compound	symmetry	functional	magnetization M [μB/atom]
Rb2PaCl4F2	C2/m, No. 12	r2SCAN+rVV10	0.11
Cr6BC3	Amm2, No. 38	r2SCAN meta-GGA	0.00
Sc2CoPdC	P4/mmm, No. 123	r2SCAN meta-GGA	0.00
SrCa4La	P4/mmm, No. 123	r2SCAN meta-GGA	0.33
libethenite-type Co2(PO4)(OH)	-	r2SCAN+U	0.00
CsV2Cl8	C2/m	r2SCAN+U+rVV10	0.27
HfRu5Ga4	P4/mmm, No. 123	r2SCAN meta-GGA	0.08
YbSnF6	R-3, No. 148	r2SCAN meta-GGA	0.00
U2TiS5	Pnma	r2SCAN meta-GGA	0.75
Ba2BiCuO6	I4/mmm, No. 139	r2SCAN meta-GGA	0.00
ScMn5Al7	Imm2, No. 44	r2SCAN meta-GGA	0.00
CeMnO(AsO4)	C2/c, No. 15	r2SCAN+U	0.75
Ti3VTe8	R-3m, No. 166	r2SCAN+rVV10	0.14
Ba5V5O14	C2, No. 5	r2SCAN+U	0.29
CuZnF5	C2/c	r2SCAN meta-GGA	0.00
MnCo2Ni5	Fmm2, No. 42	r2SCAN meta-GGA	1.38